First-principles data

r2SCAN+SOC predicts that Ag_Cu (site 2 of 2) in Cu3SbTe4 (I-42m, no. 121) (sublattice concentration 1/12) (remark: doubtful: it includes the strain energy of another functional's geometry) has a substitutional energy of 0.18 eV. r²SCAN predicts that Ta_Ti in Hf2Nb2TiC5 (R3m, no. 160) (sublattice concentration 1/4) has a substitutional energy of 0.22 eV. r²SCAN predicts that Cd_Ag in silver chromium thiophosphate (P2/c, no. 13) (sublattice concentration 1/4) (remark: not the ground state; doubtful: it includes the strain energy of another functional's geometry) has a substitutional energy of -0.48 eV. r²SCAN gives I substituting for S in CuCNS (P63mc) (1 in 8) a substitutional energy of 2.20 eV. SevenNet-0 (machine-learned potential) gives Nb substituting for Zr (site 2 of 2) in Zr2WMoS8 (Pm) (1 in 8) (remark: doubtful: it includes the strain energy of another functional's geometry) a substitutional energy of 0.76 eV. r2SCAN+rVV10 gives Al_Si (11-fold site) in dinickel silicide (P-62m, no. 189) (sublattice concentration 1/9) a substitutional energy of 0.34 eV. HSE06 gives Au_Pt (site 1 of 5) in VPt14Zn (P4/mmm, no. 123) (sublattice concentration 1/28) (remark: doubtful: it includes the strain energy of another functional's geometry) a substitutional energy of -0.03 eV. PET-OMat-S (machine-learned potential) gives B_Pt (site 1 of 3) in platinum monosulfide (P42/m, no. 84) (sublattice concentration 1/16) a substitutional energy of 2.57 eV.